Calculated properties

r2SCAN with semicore states gives a Zn atom (bonded to 5 O at 1.93 to 2.23 Å) in In-Ga-Zn oxide (amorphous, 2:1:3 metal atomic ratio) (melt-quench model no. 5, without defects) (remark: such values missed their lab check; a learned potential made the glass) a quadrupole coupling C_Q of ⁶⁷Zn of -24.8 MHz.
r2SCAN gives a Zn atom (neighbours O at 1.93, 1.99, 2.14 and 2.32 Å; H at 1.65 Å; nearest metal Zn at 2.65 Å; 1.65 Å from the defect) at interstitial H (charge -1; as H on metal; nearest metals Zn at 1.7 Å, Zn at 1.7 Å, Ga at 2.6 Å, Ga at 3.1 Å and In at 3.3 Å) in In-Ga-Zn oxide (amorphous, 1:4:1 metal atomic ratio) (remark: such values missed their lab check; a learned potential made the glass; usually not the lowest form at this charge) a quadrupole coupling C_Q of ⁶⁷Zn of 24.4 MHz and a field-gradient asymmetry η of 0.24.